Simulation summary

Task: estimate the r2SCAN result for NbFeB (space group P-62m).
Answer: density of states at the Fermi level 0.40 per eV per atom